Q: What does HSE06 give for Ga2MgGe2 (space group I4/mmm, #139)?
A: The average DOS within approximately ±0.2 eV of the Fermi level is 0.310 states/eV per atom.

Q: What does TM give for Ga2AgPt2 (space group P-3m1, #164)?
A: The enthalpy of formation is -0.35 eV per atom.

Task: estimate the LDA result for InNi6Ta (space group P4/mmm, #123).
Answer: average DOS within approximately ±0.2 eV of the Fermi level 0.164 states/eV per atom

Task: estimate the HSE06 result for PbCdSe2 (space group R-3m) (+2% uniaxial strain along [0001], other dimensions held).
Answer: calculated E_g (direct) 1.362 eV